Calculated properties

SevenNet-0 (machine-learned potential) predicts that Zr3Si4C7 (R3m) has a formation energy per atom of -0.11 eV atom⁻¹.
PET-OMat-S (machine-learned potential) gives Pt₆MnTiSc₄ (P3̄m1) a formation energy per atom of -0.99 eV atom⁻¹.
DFT (PBEsol) predicts that Au₆TiY₂ (P6/mmm) has a formation energy per atom of -0.55 eV atom⁻¹.
DFT-LDA predicts that SnPbSSe (Pmm2) (remark: doubtful: it includes the strain energy of another functional's geometry) has a formation energy per atom of -0.50 eV atom⁻¹.
LAK predicts that Pb₂AgPdCa (I4̄m2) has a formation energy per atom of -0.14 eV atom⁻¹.
rev-vdW-DF2 gives Ir₃FeZr₄ (I4/mmm) (remark: doubtful: it includes the strain energy of another functional's geometry) a formation energy per atom of -0.71 eV atom⁻¹.
MACE-MPA-0 (machine-learned potential) predicts that AuRuTi₄ (P4/mmm) has a formation energy per atom of -0.45 eV atom⁻¹.
SCAN+rVV10 predicts that AlKTe₂ (P4₂/m) has a formation energy per atom of -0.79 eV atom⁻¹.